La2TaRh3Ge4 (space group P-4m2) / r2SCAN / average Bader charge of La: 1.57 e / average Bader charge of Ta: 1.03 e / average Bader charge of Rh: -0.96 e / average Bader charge of Ge: -0.33 e
Ag2CuAlTe4 (space group I-4) / r2SCAN+rVV10 / average Bader charge of Ag: 0.13 e / average Bader charge of Cu: 0.24 e / average Bader charge of Al: 1.95 e / average Bader charge of Te: -0.61 e
Rb2NpBr4Cl2 (space group C2/m) / r2SCAN+U / average Bader charge of Rb: 0.89 e / average Bader charge of Np: 2.23 e / average Bader charge of Br: -0.66 e / average Bader charge of Cl: -0.68 e
Na2HgGeO4 (space group Pmn2_1) / r2SCAN / average Bader charge of Na: 0.87 e / average Bader charge of Hg: 0.96 e / average Bader charge of Ge: 2.41 e / average Bader charge of O: -1.28 e
Hf2GeN (space group P6_3/mmc) / r2SCAN / average Bader charge of Hf: 1.62 e / average Bader charge of Ge: -1.24 e / average Bader charge of N: -2.00 e
Ag2GaSnSe4 (space group I-4) / r2SCAN+rVV10 / average Bader charge of Ag: 0.32 e / average Bader charge of Ga: 1.07 e / average Bader charge of Sn: 1.05 e / average Bader charge of Se: -0.69 e
Na6MnBr6Cl2 (space group Fm-3m) / r2SCAN+U+rVV10 / average Bader charge of Na: 0.87 e / average Bader charge of Mn: 1.36 e / average Bader charge of Br: -0.80 e / average Bader charge of Cl: -0.89 e
Sr8As2N3 (space group C2/m) / r2SCAN+rVV10 / average Bader charge of Sr: 1.33 e / average Bader charge of As: -2.13 e / average Bader charge of N: -2.03 e
PmOI (space group P4/nmm) / r2SCAN+rVV10 / average Bader charge of Pm: 2.11 e / average Bader charge of O: -1.39 e / average Bader charge of I: -0.72 e
YMgNi17 (space group R3m) / r2SCAN / average Bader charge of Y: 1.76 e / average Bader charge of Mg: 1.64 e / average Bader charge of Ni: -0.20 e
Fe2AlCl8 (space group C2/m) / r2SCAN+U+rVV10 / average Bader charge of Fe: 1.49 e / average Bader charge of Al: 2.46 e / average Bader charge of Cl: -0.68 e
Sr2YAlCr2O7 (space group Ima2) / r2SCAN+U / average Bader charge of Sr: 1.60 e / average Bader charge of Y: 2.16 e / average Bader charge of Al: 2.54 e / average Bader charge of Cr: 1.36 e / average Bader charge of O: -1.52 e
Sc8Cu2In (space group C2/m) / r2SCAN / average Bader charge of Sc: 1.02 e / average Bader charge of Cu: -2.75 e / average Bader charge of In: -2.49 e
PdPt14Al (space group Amm2) / r2SCAN / average Bader charge of Pd: -0.07 e / average Bader charge of Pt: -0.15 e / average Bader charge of Al: 2.15 e
Ca3Pt2Ge4 (space group C2/m) / r2SCAN / average Bader charge of Ca: 1.41 e / average Bader charge of Pt: -1.33 e / average Bader charge of Ge: -0.39 e
Fe7(AsO4)6 (space group P-1) / r2SCAN+U / average Bader charge of Fe: 1.81 e / average Bader charge of As: 2.87 e / average Bader charge of O: -1.25 e
LiNiInF6 (space group P4_2nm) / r2SCAN+U / average Bader charge of Li: 0.92 e / average Bader charge of Ni: 1.51 e / average Bader charge of In: 2.21 e / average Bader charge of F: -0.77 e
BaPt2Zn (space group R-3m) / r2SCAN / average Bader charge of Ba: 1.32 e / average Bader charge of Pt: -0.86 e / average Bader charge of Zn: 0.40 e
V12WSi3 (space group Pmmm) / r2SCAN / average Bader charge of V: 0.50 e / average Bader charge of W: -1.67 e / average Bader charge of Si: -1.46 e
Na4Np3TaN8 (space group R-3m) / r2SCAN / average Bader charge of Na: 0.85 e / average Bader charge of Np: 2.20 e / average Bader charge of Ta: 2.55 e / average Bader charge of N: -1.57 e
Ti2AuZn (space group P4/mmm) / r2SCAN / average Bader charge of Ti: 1.17 e / average Bader charge of Au: -1.81 e / average Bader charge of Zn: -0.53 e
YPu4O10 (space group I4/m) / r2SCAN+U / average Bader charge of Y: 2.27 e / average Bader charge of Pu: 2.54 e / average Bader charge of O: -1.24 e
Rb2PuBr2Cl4 (space group C2/m) / r2SCAN+U / average Bader charge of Rb: 0.89 e / average Bader charge of Pu: 2.21 e / average Bader charge of Br: -0.64 e / average Bader charge of Cl: -0.68 e
C14H8I2 (space group C2/c) / r2SCAN+rVV10 / average Bader charge of C: -0.05 e / average Bader charge of H: 0.05 e / average Bader charge of I: 0.12 e